Simulation summary

At the rev-vdW-DF2 level, the band of the symmetric C-H stretch of CH3 bonded to Si (5 modes per cell) at the reacting site after the step O-H* + SiMe3(NMe2) → O-SiMe3* + HNMe2 on SiO2(101) (α-cristobalite) terminated by 2.4 OH and 2.4 trimethylsilyloxy groups per nm² (cell area 1.6 nm²) (remark: not checked against measurements; one of several forms of this termination; the product may have lower forms) shows an infrared intensity (per cell, field normal to the surface) of 8.1 km/mol.
At the GGA-PBEsol level, the band of the Sn-H stretch of SnH bonded to three Si (one mode per cell) at the reacting site before the step H* + H* → H2(g) (at neighbouring atoms of two dimers in one row (Si-H and Sn-H)) on Si(001)-(2×1) surface covered with adsorbed hydrogen (cell area 2.4 nm²) (remark: not checked against measurements; rough, from few k-points) shows an infrared intensity (per cell, summed over both in-plane directions) of 63 km/mol.